Formula; Method; Remark; Cahill-Pohl minimum thermal conductivity at 300 K [W/(m K)]; Cahill-Pohl minimum thermal conductivity at high temperature [W/(m K)]; Longitudinal speed of sound [km/s]; Transverse speed of sound [km/s]
amorphous In0.46Ga0.28Zn0.2Zr0.06O1.43; r²SCAN+rVV10; a learned potential made the glass; 0.92; 1.0; 5.06; 2.54
amorphous Ge9In7S12Te72; r²SCAN+rVV10; "a learned potential made the glass; its conductivities tend to be high"; 0.24; 0.24; 2.23; 1.21
amorphous Ge38As32S30; r²SCAN+rVV10; "a learned potential made the glass; its conductivities tend to be high"; 0.46; 0.48; 3.37; 1.90
amorphous Ti40La34Al26 oxide; r²SCAN+rVV10; a learned potential made the glass; 0.99; 1.1; 5.49; 2.86
amorphous Sb27Se54Si19; r²SCAN+rVV10; "a learned potential made the glass; its conductivities tend to be high"; 0.25; 0.25; 2.20; 1.18
amorphous C0.75H0.15Si0.1 (ρ = 2.399 g/cm³); r²SCAN+rVV10; a learned potential made the glass; 1.8; 3.3; 11.1; 6.47
amorphous Si0.73Al0.27OxNy (N/(N+O) = 0.63); r²SCAN+rVV10; a learned potential made the glass; 1.5; 2.2; 9.11; 5.19
amorphous Si0.91Sr0.09OxNy (N/(N+O) = 0.6); r²SCAN+rVV10; a learned potential made the glass; 1.3; 1.7; 7.78; 4.46
amorphous Si0.71Zr0.23P0.06O2.03; r²SCAN+rVV10; "a learned potential made the glass; the cells have voids"; 0.93; 1.0; 5.09; 3.05
amorphous Sb54Ge13Te33; r²SCAN+rVV10; "a learned potential made the glass; its conductivities tend to be high"; 0.28; 0.29; 2.51; 1.39
amorphous Si84Zr16 oxynitride with 57% N; r²SCAN+rVV10; a learned potential made the glass; 1.3; 1.7; 7.60; 4.34
amorphous Hf0.49Si0.26La0.25O1.875; r²SCAN+rVV10; a learned potential made the glass; 0.85; 0.93; 4.66; 2.40
amorphous Hf0.6Si0.4OxNy (N/(N+O) = 0.5); r²SCAN+rVV10; a learned potential made the glass; 0.99; 1.1; 5.17; 2.84
amorphous Hf0.86La0.14O1.93; r²SCAN+rVV10; a learned potential made the glass; 0.88; 0.97; 4.67; 2.45
amorphous Ta2O5-HfO2 (molar ratio 41.8:58.2); r²SCAN+rVV10; a learned potential made the glass; 0.81; 0.88; 4.27; 2.32
amorphous Ge15Te78Se7; r²SCAN+rVV10; "a learned potential made the glass; its conductivities tend to be high"; 0.23; 0.23; 2.18; 1.18
amorphous Hf0.52Sr0.19Si0.18Zr0.11O1.81; r²SCAN+rVV10; a learned potential made the glass; 0.83; 0.91; 4.60; 2.38
amorphous Sn0.3333O0.6667; r²SCAN+rVV10; a learned potential made the glass; 0.95; 1.1; 5.11; 2.70
amorphous Hf0.82Al0.18O1.91; r²SCAN+rVV10; a learned potential made the glass; 0.97; 1.1; 5.05; 2.61
amorphous La46Hf36Si18 oxide; r²SCAN+rVV10; a learned potential made the glass; 0.79; 0.86; 4.53; 2.30
amorphous Ge28Sb17Se55; r²SCAN+rVV10; "a learned potential made the glass; its conductivities tend to be high"; 0.30; 0.31; 2.48; 1.35
amorphous Si0.32B0.1C0.58 (ρ = 2.629 g/cm³); r²SCAN+rVV10; a learned potential made the glass; 1.6; 2.7; 10.6; 6.46
amorphous Al0.39Sn0.32Zn0.29O1.515; r²SCAN+rVV10; a learned potential made the glass; 1.1; 1.3; 5.85; 3.05
amorphous In0.57Zn0.22Sn0.13Ga0.08O1.455; r²SCAN+rVV10; a learned potential made the glass; 0.89; 0.99; 4.88; 2.48